DFT results

HfCoNiSi₂ (Cccm) was studied in r²SCAN, where its volume equals 13 Å3/atom.